DFT results

Formula & System & Theory & Remark & Result \\
\hline
P63mc 4H-SiC with 0.781% substitution of C by Bi (3.8×10²⁰ cm⁻³) & ordered neutral h-site dopants, 4 Si neighbors, undoped-host lattice (r2SCAN), site sym. 3m, w/o SOC & TASK on r2SCAN geometries & not checked against measurements; another form is close in energy, and other methods may prefer it; its carriers are neither clearly free nor bound & computed lowest min.-spin in-gap IB mean energy, E − E$_{VBM}$ 0.22 eV; computed bottom of the lowest-lying minority-spin impurity band within the bandgap, relative to the VBM 0.11 eV; computed top of the lowest impurity band in the minority-spin channel in the band gap, measured from the valence band maximum 0.66 eV; filling fraction of the lowest-lying minority-spin impurity band within the gap 100 %; Bi site-projected fraction of the lowest minority-channel impurity band in the gap 27 %; weight of the lowest minority-spin in-gap impurity band on the atoms neighboring Bi 13 % \\
Zn-doped 3C-SiC (F-43m) with 3.12% of the Si sites substituted (1.5×10²¹ cm⁻³) & neutral dopants in a periodic supercell, undoped r2SCAN lattice parameters, without SOC & LAK on r2SCAN geometries & not checked against measurements; its carriers are neither clearly free nor bound; the valence band edge is ill-defined & computed lowest min.-spin in-gap IB mean energy, E − E$_{VBM}$ 0.20 eV; computed bottom of the lowest-lying minority-spin impurity band within the bandgap, relative to the VBM 0.00 eV; computed top of the lowest impurity band in the minority-spin channel in the band gap, measured from the valence band maximum 0.66 eV; filling fraction of the lowest-lying minority-spin impurity band within the gap 92 %; Zn site-projected fraction of the lowest minority-channel impurity band in the gap 19 %; weight of the lowest minority-spin in-gap impurity band on the atoms neighboring Zn 42 % \\